DFT results

YCr2O6 (P-31m) was studied in r2SCAN+U, where its ρλ along the worst axis equals 66.9 ×10⁻¹⁶ Ω m² and its spin polarisation of the current equals 100 %.

Within DFT (r2SCAN), tetragonal Ag₂InAl (P4/mmm) is found to have a distance between the nearest silver and aluminum atoms of 2.78 Å and a NN In–In separation of 2.97 Å.

Within r2SCAN+rVV10, MnPdSb6 (C2/m) is found to have a Mn 3d orbital occupancy per atom of 5.7, a barycentre of the filled part of the Mn 3d band referenced to the Fermi energy of -3.20 eV, a Pd 4d orbital occupancy per atom of 9.2, a barycentre of the filled part of the Pd 4d band referenced to the Fermi energy of -4.13 eV, a Sb 5s orbital occupancy per atom of 1.7 and a barycentre of the filled part of the Sb 5s band referenced to the Fermi energy of -9.59 eV.

Within hybrid DFT (HSE06), monoclinic C₁₀H₂₁NO₇ (P2₁) is found to have a calculated Eg (direct) of 6.66 eV and a calculated Eg (with SOC) of 6.51 eV.